Calculated properties

r2SCAN+rVV10 run on PdPBr3 (C2/m) finished: electron effective mass = 2.50 m₀
r2SCAN+rVV10 run on Li2YInBr6 (R3) finished: avg. Bader charge (Li) = 0.92 e, avg. Bader charge (Y) = 2.09 e, avg. Bader charge (In) = 0.76 e, avg. Bader charge (Br) = -0.78 e
r2SCAN+rVV10 run on PdAu2Te4 (Imma) finished: Fermi-level density of states g(EF) in the presence of SOC = 0.53 per eV per atom
r²SCAN run on Ag4Zn2Al3 (C2/m) finished: rigidity modulus = 34.0 GPa, Young's modulus (Y) = 91.4 GPa, lateral contraction ratio ν = 0.35, theoretical density = 7.30 g/cm³, bulk modulus B = 97.3 GPa, Ranganathan–Ostoja-Starzewski anisotropy index = 0.69
HSE run on CsNaFe9(PO4)6F2 (P-1) finished: computed Eg = 3.46 eV
r2SCAN+rVV10 run on Ba5SnBi2 (Pnma) finished: band gap pressure coefficient = -12.5 meV/GPa, computed band-gap deformation potential dE_g/d ln V = 0.27 eV, computed direct band gap deformation potential ∂Eg,dir/∂ln V = 0.08 eV, bulk modulus B = 21.6 GPa
r²SCAN run on La2US5 (Pnma) finished: mh* (∥ b) = 1.4 m₀, mh* (∥ c) = 5.0 m₀, hole effective mass along the a axis = 9.8 m₀
r²SCAN run on ordered HfGa1.5Al0.5 (Cmmm) finished: second-order elastic constant C11 = 213 GPa, second-order elastic constant C12 = 71.3 GPa, second-order elastic constant C13 = 82.2 GPa, second-order elastic constant C22 = 199 GPa, second-order elastic constant C23 = 62.6 GPa, second-order elastic constant C33 = 199 GPa
r²SCAN run on BaMg5Au3 (Cmcm) finished: free-carrier plasma energy without interband screening = 4.41 eV, minimum unscreened plasma energy over polarizations = 3.29 eV, lowest plasmon energy ħω_pl = 8.42 eV, −Re(ε)/Im(ε) at a wavelength of 633 nm = 1.1, total solar absorptance of an opaque surface = 27 %, luminous transmittance T_lum for a 10 nm thin film = 34 %
r2SCAN+U run on RbHgCrF6 (P312) finished: in-plane electron effective mass m*ab = 0.91 m₀, conduction-band effective mass along c = 1.4 m₀
r²SCAN run on MgCr5S8 (I-4m2) finished: valence band effective density of states Nv at 300 K = 1.7e+20 cm^-3, VB1–VB2 splitting in the spin channel of the VBM = 0.00 eV, energy spacing ΔE between the α- and β-spin valence-band tops = 1.15 eV
r²SCAN run on Ag5Au5Sn2 (C2/m) finished: free-carrier plasma energy without interband screening = 6.27 eV, minimum unscreened plasma energy over polarizations = 5.87 eV, −Re(ε)/Im(ε) at a wavelength of 633 nm = 1.3, total solar absorptance of an opaque surface = 22 %, luminous transmittance T_lum for a 10 nm thin film = 29 %, width of the hyperbolic frequency range = 0.00 eV
r²SCAN run on Pd6SnBi (P4/mmm) finished: real part of the dielectric constant at a wavelength of 633 nm = -8.8, optical dielectric constant (imaginary part, 633 nm) = 37
r2SCAN+rVV10 run on Na3SmTm2Se6 (C2/m) (remark: 4f levels left out) finished: computed lowest direct bandgap = 2.67 eV
r2SCAN+rVV10 run on C6H18CoHgN4S5Sb2 (P-1) finished: formation energy relative to the convex hull = 88 meV/atom, atomization energy per atom = 3.85 eV/atom, theoretical density = 3.15 g/cm³, ΔEf with SOC = -0.220 eV/atom
HSE run on Na(BF4)2 (C2/m) finished: max. abs. magnetic moment per F atom (within atomic spheres) = 0.41 Bohr magnetons
r²SCAN run on La2Al (P-62m) finished: density of states at the Fermi level = 0.74 per eV per atom
r²SCAN run on YNi3Zn9 (C2/m) finished: CIE 1976 lightness = 81, CIE a* = 0.00, b* value = 2, metric chroma C*ab = 2
r²SCAN run on Zn4MnSe5 (Cm) finished: bulk/shear modulus ratio = 2.40, P-wave velocity VP = 4.37 km s⁻¹, shear wave velocity = 2.26 km s⁻¹, vm = 2.53 km s⁻¹, θD = 264 K, minimum lattice contribution to the thermal conductivity = 0.61 W m⁻¹ K⁻¹
r²SCAN run on AlRhO3 (P63/mmc) finished: band gap pressure coefficient = 12.8 meV/GPa, computed band-gap deformation potential dE_g/d ln V = -3.10 eV, computed direct band gap deformation potential ∂Eg,dir/∂ln V = -2.86 eV, bulk modulus B = 242 GPa
r²SCAN run on V2Ru3Si (Cmmm) finished: rigidity modulus = 126 GPa, Young's modulus (Y) = 326 GPa, lateral contraction ratio ν = 0.29, theoretical density = 9.20 g/cm³, bulk modulus B = 262 GPa, Ranganathan–Ostoja-Starzewski anisotropy index = 0.11
r²SCAN run on NaCuF3 (P21/c) finished: formation energy relative to the convex hull = 0.0 meV/atom, theoretical density = 4.10 g/cm³
r²SCAN run on ZnCo4S8 (F-43m) finished: CIE 1976 lightness = 69, CIE a* = -2, b* value = -1, metric chroma C*ab = 3
r²SCAN run on MgMn3Ru3As4 (P-6m2) finished: Mn 3d projected DOS at the Fermi level (states/eV per Mn atom) = 0.18, Ru 4d projected DOS at the Fermi level (states/eV per Ru atom) = 0.67, As 4s projected DOS at the Fermi level (states/eV per As atom) = 0.032, As 4p projected DOS at the Fermi level (states/eV per As atom) = 0.16
r²SCAN run on Sr4Au3Sn (Pmm2) finished: bulk elastic modulus = 39 GPa
r2SCAN+rVV10 run on Ag3Pb2PaSe6 (C2/m) finished: computed Eg = 0.95 eV
r2SCAN+rVV10 shifted to the HSE06 gap run on BaAg2NpBr8 (P-1) finished: zero-frequency electronic refractive index = 1.98, optical permittivity ε_opt = 3.93, RI at 589 nm = 2.12, long-wavelength refractive-index anisotropy = 0.096, Δn(589 nm) = 0.236, threshold energy for direct absorption of 1 per micrometer = 2.00 eV
r²SCAN run on La4RhIrAu2 (P2/m) finished: second-order elastic constant C44 = 32.1 GPa, second-order elastic constant C55 = 31.6 GPa, second-order elastic constant C66 = 25.2 GPa, second-order elastic constant C15 = -10.6 GPa, second-order elastic constant C25 = 10.5 GPa, second-order elastic constant C35 = 0.3 GPa
r²SCAN run on Cs3Ag2F9 (P-3m1) finished: first-neighbor distance r(Ag–F) = 2.03 Å, first-neighbor distance r(Cs–F) = 3.06 Å
r²SCAN run on MgIn12Bi3 (P4/mmm) finished: formation energy per atom = 0.02 eV/atom
r2SCAN+rVV10 run on AuBi2As (R3m) finished: width of the hyperbolic frequency range = 0.00 eV, ⟨ε2^inter⟩ (800–2500 nm) = 86
r2SCAN+U run on Co2P2O7 (C2/c) finished: mean local plus induced spin moment per Co atom = 3 Bohr magnetons